Crystal & Space group & System & Functional & Result \\
\hline
Sc3AgZn8 & P3m1 & - & HSE06 hybrid DFT & energy of formation -0.30 eV/atom \\
Pd₄AuIn(100) & C2/m, no. 12 & 12.6 Å thick film & r2SCAN+SOC & work function 4.49 eV \\